DFT results

With HSE06 on r2SCAN geometries, we obtain for a Zn atom (bonded to 3 O; to 4 O without the defect; 2.07 Å from the defect) at an O vacancy (charge 0; the missing O was bonded to 1 Ga and 2 Zn; nearest metals Ga at 1.5 Å, Zn at 1.5 Å, Zn at 2.1 Å, Ga at 3.2 Å and Zn at 3.4 Å) in amorphous Ga-Zn-O with Ga:Zn = 1:2 (remark: such values missed their lab check; a learned potential made the glass) a C_Q(⁶⁷Zn) of 26.4 MHz. Calculations on a Zn atom (bonded to 4 O; 3.63 Å from the defect) at an O vacancy (charge 0; the missing O was bonded to 3 Ga; nearest metals Ga at 1.6 Å, Ga at 1.7 Å, Zn at 3.4 Å, Zn at 3.4 Å and Ga at 3.5 Å) in amorphous Ga-Zn-O with Ga:Zn = 2:1 with HSE06 on r2SCAN geometries (remark: such values missed their lab check; a learned potential made the glass; includes a lasting rearrangement of the glass) yield a C_Q(⁶⁷Zn) of 19.2 MHz. Calculations on a Zn atom (bonded to 3 O and 1 H; to 4 O without the defect; 1.78 Å from the defect) at an O vacancy holding one H (charge +1; as H on metal; the missing O was bonded to 4 Zn; nearest metals Zn at 1.9 Å, Zn at 2.0 Å, Zn at 2.0 Å, Zn at 2.6 Å and In at 3.0 Å) in amorphous In-Zn-O with In:Zn = 1:5 with r2SCAN (remark: such values missed their lab check; a learned potential made the glass) yield a C_Q(⁶⁷Zn) of -26.6 MHz and an asymmetry parameter η of the electric field gradient tensor of 0.63. With HSE06 on r2SCAN geometries, we obtain for a Zn atom (with a share of the trapped electrons; neighbours O at 1.92, 1.98 and 2.34 Å; nearest metal Zn at 2.51 Å; 1.62 Å from the defect) at an O vacancy (charge 0; the missing O was bonded to 2 In and 2 Zn; nearest metals Zn at 1.5 Å, Zn at 1.6 Å, In at 2.3 Å, In at 2.6 Å and Zn at 2.9 Å) in amorphous In-Zn oxide (In:Zn = 1:2) (remark: such values missed their lab check; a learned potential made the glass) a C_Q(⁶⁷Zn) of 33.5 MHz and an asymmetry parameter η of the electric field gradient tensor of 0.38.